Computed values

crystal & space group & functional & remark & result \\
\hline
B$_2$InN$_6$Sc$_2$Y & Cm & DFT-r2SCAN & doubtful & orientationally averaged effective hole mass (harmonic average) 0.793 mₑ \\
AlSbSeSi & P3m1 & SCAN+rVV10 & - & orientationally averaged effective hole mass (harmonic average) 0.367 mₑ \\
Al$_4$As$_4$CdTe & R3m & AM05 & - & orientationally averaged effective hole mass (harmonic average) 0.326 mₑ \\
InN$_4$Sc$_2$Y & Cmmm & TPSS & doubtful & orientationally averaged effective hole mass (harmonic average) 0.439 mₑ \\
CdMg$_2$Se$_4$Zn & R3m & DFT-PBEsol & - & orientationally averaged effective hole mass (harmonic average) 0.366 mₑ; G$_H$ 16.83 GPa; isotropic Young's modulus in the Voigt–Reuss–Hill (VRH) scheme 45.55 GPa; single-crystal elastic constant C11 78.74 GPa; single-crystal elastic constant C12 39.47 GPa \\
Ba$_4$O$_8$Sr$_2$Zr & I4/mmm & DFT-r2SCAN & doubtful & orientationally averaged effective hole mass (harmonic average) 0.950 mₑ \\
Al$_3$CuP$_2$Te$_2$ & P$\bar{4}$m2 & TASK & doubtful & orientationally averaged effective hole mass (harmonic average) 0.524 mₑ \\
GeInKO$_6$Si & C2 & DFT-r2SCAN & doubtful & orientationally averaged effective hole mass (harmonic average) 3.853 mₑ \\
CsF$_6$LiPt & P312 & SCAN & doubtful & orientationally averaged effective hole mass (harmonic average) 7.154 mₑ \\
ScInN2 & Pmm2 & TASK & doubtful & orientationally averaged effective hole mass (harmonic average) 0.781 mₑ \\
O$_3$PtSr & Imma & HLE17 & - & orientationally averaged effective hole mass (harmonic average) 1.910 mₑ \\
PPdSc & F$\bar{4}$3m & DFT-PBEsol & - & orientationally averaged effective hole mass (harmonic average) 0.242 mₑ; G$_H$ 43.54 GPa; isotropic Young's modulus in the Voigt–Reuss–Hill (VRH) scheme 117.6 GPa; single-crystal elastic constant C11 164.4 GPa; single-crystal elastic constant C12 114.0 GPa \\